DFT-PBEsol gives monoclinic ordered In0.5Al0.5Sb (space group Cm) (with the lattice vectors of GaAlSb2) a density of states within about 0.2 eV of the Fermi energy of 0.387 states/eV per atom and a Fermi velocity averaged over the Fermi surface of 9.913 10⁵ m/s. MS-PBEl gives hexagonal V2InC (space group P6_3/mmc) a density of states within about 0.2 eV of the Fermi energy of 0.642 states/eV per atom.